MACE-MPA-0 (machine-learned potential) predicts that double perovskite Pb2FeMoO6 has a shear modulus (Hill average) of 58.12 GPa, a Young's modulus (Hill average) of 155.4 GPa, an elastic constant C11 of 219.0 GPa, an elastic constant C12 of 128.4 GPa, an elastic constant C44 of 68.67 GPa and a Poisson's ratio (Hill average) of 0.337.
vdW-DF3-opt2 gives Sc4Sb3Se in Cmmm (+1% biaxial strain in the (001) plane) a volume of 24 Å³/atom.
PBEsol gives NiPtAgCuGa4 in #25 (on the lattice of NiPtAgCuAl4) a density of states within about 0.2 eV of the Fermi level of 0.327 states/eV per atom.
EV93 gives calcium scandate in #62 a calculated smallest direct gap of 3.749 eV.
PBEsol+DMFT predicts that MnCo2Ni8 in #12 has a largest lasting moment of a d shell in the paramagnet of 3.354 μB and a largest instantaneous moment of a d shell of 3.555 μB.
r2SCAN gives AgW3 in #225 a formation energy of 0.7 eV/atom.
PET-OMAD-S (machine-learned potential) predicts that ZrSi3CGe3 in #156 has a lowest optical phonon at the zone centre (negative if imaginary) of 53.69 cm⁻¹.
r2SCAN gives AuAgCl5 in #12 a calculated band gap of 0.0 eV.
HSE06+D3 predicts that IrSF in #156 has a bulk modulus of 52 GPa.
MACE-MPA-0 (machine-learned potential) gives HfZr3Zn8 in P3m1 (remark: without LO-TO splitting) a highest zone-center phonon of 218 cm-1.
r2SCAN gives NbMoAl6 in #65 a density of 4.751 g/cm³, a mean distance to the nearest neighbour of 2.672 Å, a lattice constant a of 5.385 Å, a lattice constant b of 16.20 Å, a lattice constant c of 8.433 Å and a mean distance from the Mo site to its 12 nearest neighbours of 2.782 Å.
r2SCAN gives Y6As2SbBi3 in C2/m (at 2 GPa) a lattice constant a of 18.75 Å, a lattice constant b of 4.284 Å, a lattice constant c of 8.624 Å, a density of 7.063 g/cm³, a mean distance to the nearest neighbour of 2.970 Å and a shortest distance from Sb to its first shell of neighbours of 3.027 Å.
HSEsol+SOC predicts that C6H5I2N in #19 (+2% biaxial strain in the (010) plane) has a calculated smallest direct gap of 3.749 eV.
HISS+SOC predicts that hexagonal ditungsten trinitride (+3.6% uniaxial strain along [0001]) has a density of states within about 0.2 eV of the Fermi level of 0.272 states/eV per atom.
PET-OMat-S (machine-learned potential) predicts that TiMo4In in F-43m has a longitudinal speed of sound in a polycrystal of 5.407 km/s, a transverse speed of sound in a polycrystal of 2.587 km/s and an elastic Debye temperature of 334.4 K.
HSE06 predicts that Zr6CSb in #148 has a calculated band gap of 0.0 eV.
HSE06 predicts that B2 IrAl (+0.75% uniaxial strain along [001]) has a volume of 13 Å³/atom.
r2SCAN gives Ni9ZnSb2 in #123 a lattice constant a of 3.656 Å, a lattice constant c of 10.81 Å, a density of 9.622 g/cm³ and a mean distance to the nearest neighbour of 2.532 Å.
PBEsol predicts that MgAg4Sn in #216 has a density of states within about 0.2 eV of the Fermi level of 0.164 states/eV per atom.
r2SCAN+rVV10 gives Hf3Sn in #194 a volume of 21 Å³/atom.
HSE06 gives Pd3Bi in #139 a formation energy of -0.4 eV/atom.
AM05 predicts that Ba2BO3Br in #150 (remark: without LO-TO splitting) has a highest zone-center phonon of 1228 cm-1.
PET-OMAD-S (machine-learned potential) gives orthorhombic nickel germanide in #62 (+1.5% shear strain between [010] and [100]) an energy relative to the unstrained cell of 0.996 meV/atom and a shear stress of 1.640 GPa.
BEEF-vdW gives MAX-phase V2GaC a density of states within about 0.2 eV of the Fermi level of 0.610 states/eV per atom.